{"formula": "ScBiSb2Se6", "sg": "Cm", "case": "2D sheet, number of layers: 1", "xc": "rVV10", "remark": "doubtful", "E_vac − E_CBM [eV]": 4.6}
{"formula": "RbNaPb2As2", "sg": "P3m1", "case": "(11-20) surface, 6.4 Å film", "xc": "hybrid DFT (HSE06)", "E_vac − E_CBM [eV]": 3.0}
{"formula": "CuTeSeCl", "sg": "P2_1/c", "case": "2D sheet, 3 layers thick", "xc": "r2SCAN+D3(BJ)", "E_vac − E_CBM [eV]": 4.4}
{"formula": "Sn4GeSe10", "sg": "C2/m", "case": "sheet, 2 layers", "xc": "HSE06+D3", "E_vac − E_CBM [eV]": 5.3}